| formula | symmetry | theory | result |
|---|---|---|---|
| Ta3ReTc2 intermetallic | P4/mmm | r2SCAN | ρ_ph(300 K) along the best-conducting direction (r2SCAN) 4.00 micro-ohm cm; resistivity ratio of the least conductive to the most conductive direction at the r2SCAN level 1.07; phonon-limited resistivity at 77 K from the Ziman formula (r2SCAN) 0.51 micro-ohm cm; phonon-limited (1/ρ)(dρ/dT) at T = 300 K from r2SCAN 0.37 % per K; Drude relaxation time at 300 K (r2SCAN) 46.2 fs; r2SCAN plasma frequency 5.09 eV |
| ThBeSi | P63/mmc | r2SCAN | ρ_ph(300 K) along the best-conducting direction (r2SCAN) 10.81 micro-ohm cm; resistivity ratio of the least conductive to the most conductive direction at the r2SCAN level 1.42; phonon-limited resistivity at 77 K from the Ziman formula (r2SCAN) 1.41 micro-ohm cm; phonon-limited (1/ρ)(dρ/dT) at T = 300 K from r2SCAN 0.41 % per K; Drude relaxation time at 300 K (r2SCAN) 40.1 fs; r2SCAN plasma frequency 3.19 eV |
| BaNiGeN | P4/nmm | r2SCAN | ρ_ph(300 K) along the best-conducting direction (r2SCAN) 71.38 micro-ohm cm; resistivity ratio of the least conductive to the most conductive direction at the r2SCAN level 2.47; phonon-limited resistivity at 77 K from the Ziman formula (r2SCAN) 15.87 micro-ohm cm; phonon-limited (1/ρ)(dρ/dT) at T = 300 K 0.36 % per K; Drude relaxation time at 300 K (r2SCAN) 5.4 fs; r2SCAN plasma frequency 3.20 eV |
| zirconium copper antimonide (Zr2CuSb3) | P-4m2 | r2SCAN | ρ_ph(300 K) along the best-conducting direction (r2SCAN) 29.75 micro-ohm cm; resistivity ratio of the least conductive to the most conductive direction at the r2SCAN level 5.02; phonon-limited resistivity at 77 K from the Ziman formula (r2SCAN) 7.32 micro-ohm cm; phonon-limited (1/ρ)(dρ/dT) at T = 300 K from r2SCAN 0.353 % per K; Drude relaxation time at 300 K (r2SCAN) 9.5 fs; r2SCAN plasma frequency 3.56 eV |
| ThPt intermetallic | Cmcm | r2SCAN | ρ_ph(300 K) along the best-conducting direction (r2SCAN) 13.79 micro-ohm cm; resistivity ratio of the least conductive to the most conductive direction at the r2SCAN level 1.22; phonon-limited resistivity at 77 K from the Ziman formula (r2SCAN) 3.26 micro-ohm cm; phonon-limited (1/ρ)(dρ/dT) at T = 300 K from r2SCAN 0.34 % per K; Drude relaxation time at 300 K 12.6 fs; r2SCAN plasma frequency 5.13 eV |
| niobium gallium antimonide (Nb2GaSb3) | P-4m2 | r2SCAN | ρ_ph(300 K) along the best-conducting direction (r2SCAN) 47.18 micro-ohm cm; resistivity ratio of the least conductive to the most conductive direction at the r2SCAN level 1.79; phonon-limited resistivity at 77 K from the Ziman formula (r2SCAN) 8.22 micro-ohm cm; phonon-limited (1/ρ)(dρ/dT) at T = 300 K from r2SCAN 0.365 % per K; Drude relaxation time at 300 K (r2SCAN) 26.4 fs; r2SCAN plasma frequency 1.83 eV |
| LiPdCu4 intermetallic | Cmmm | r2SCAN | ρ_ph(300 K) along the best-conducting direction (r2SCAN) 2.88 micro-ohm cm; resistivity ratio of the least conductive to the most conductive direction at the r2SCAN level 1.39; phonon-limited electrical resistivity at 77 K from the Ziman formula 0.51 micro-ohm cm; phonon-limited (1/ρ)(dρ/dT) at T = 300 K from r2SCAN 0.37 % per K; Drude relaxation time at 300 K (r2SCAN) 33.1 fs; r2SCAN plasma frequency 6.54 eV |
| osmium boride (OsB) | P-6m2 | r2SCAN | ρ_ph(300 K) along the best-conducting direction (r2SCAN) 6.40 micro-ohm cm; resistivity ratio of the least conductive to the most conductive direction at the r2SCAN level 2.12; phonon-limited resistivity at 77 K from the Ziman formula (r2SCAN) 0.80 micro-ohm cm; phonon-limited (1/ρ)(dρ/dT) at T = 300 K from r2SCAN 0.42 % per K; Drude relaxation time at 300 K (r2SCAN) 14.6 fs; r2SCAN plasma frequency 6.56 eV |
| SrNiSn3 intermetallic | I4mm | r2SCAN | ρ_ph(300 K) along the best-conducting direction (r2SCAN) 19.78 micro-ohm cm; resistivity ratio of the least conductive to the most conductive direction at the r2SCAN level 1.31; phonon-limited electrical resistivity at 77 K from the Ziman formula 4.20 micro-ohm cm; phonon-limited (1/ρ)(dρ/dT) at T = 300 K from r2SCAN 0.35 % per K; Drude relaxation time at 300 K (r2SCAN) 12.6 fs; r2SCAN plasma frequency 4.26 eV |
| beta1-Ni3Si | - | r2SCAN | ρ_ph(300 K) along the best-conducting direction (r2SCAN) 36.36 micro-ohm cm; resistivity ratio of the least conductive to the most conductive direction at the r2SCAN level 1; phonon-limited electrical resistivity at 77 K from the Ziman formula 5.07 micro-ohm cm; phonon-limited (1/ρ)(dρ/dT) at T = 300 K from r2SCAN 0.37 % per K; Drude relaxation time at 300 K (r2SCAN) 34.7 fs; r2SCAN plasma frequency 1.97 eV |
| half-Heusler MgPdSb | F-43m | r2SCAN | ρ_ph(300 K) along the best-conducting direction (r2SCAN) 10.36 micro-ohm cm; resistivity ratio of the least conductive to the most conductive direction at the r2SCAN level 1; phonon-limited resistivity at 77 K from the Ziman formula (r2SCAN) 1.82 micro-ohm cm; phonon-limited (1/ρ)(dρ/dT) at T = 300 K from r2SCAN 0.36 % per K; Drude relaxation time at 300 K 12.0 fs; r2SCAN plasma frequency 6.28 eV |
| lithium osmium beryllium silicide (LiOs2Be7Si2) | P3m1 | r2SCAN | ρ_ph(300 K) along the best-conducting direction (r2SCAN) 30.93 micro-ohm cm; resistivity ratio of the least conductive to the most conductive direction at the r2SCAN level 3.25; phonon-limited resistivity at 77 K from the Ziman formula (r2SCAN) 3.44 micro-ohm cm; phonon-limited (1/ρ)(dρ/dT) at T = 300 K 0.464 % per K; Drude relaxation time at 300 K (r2SCAN) 14.0 fs; r2SCAN plasma frequency 2.95 eV |
| LiGa2Al intermetallic | P4/mmm | r2SCAN | ρ_ph(300 K) along the best-conducting direction (r2SCAN) 5.89 micro-ohm cm; resistivity ratio of the least conductive to the most conductive direction at the r2SCAN level 1.06; phonon-limited resistivity at 77 K from the Ziman formula (r2SCAN) 0.93 micro-ohm cm; phonon-limited (1/ρ)(dρ/dT) at T = 300 K from r2SCAN 0.37 % per K; Drude relaxation time at 300 K (r2SCAN) 8.6 fs; r2SCAN plasma frequency 9.74 eV |
| ScSn2 intermetallic | I41/amd | r2SCAN | ρ_ph(300 K) along the best-conducting direction (r2SCAN) 24.40 micro-ohm cm |
| Os2TiAl intermetallic | Fm-3m | r2SCAN | ρ_ph(300 K) along the best-conducting direction (r2SCAN) 16.63 micro-ohm cm; resistivity ratio of the least conductive to the most conductive direction at the r2SCAN level 1; phonon-limited resistivity at 77 K from the Ziman formula (r2SCAN) 2.31 micro-ohm cm; phonon-limited (1/ρ)(dρ/dT) at T = 300 K from r2SCAN 0.37 % per K; Drude relaxation time at 300 K (r2SCAN) 12.8 fs; r2SCAN plasma frequency 4.79 eV |
| antiperovskite Ni3CdC | Pm-3m | r2SCAN | ρ_ph(300 K) along the best-conducting direction (r2SCAN) 92.73 micro-ohm cm |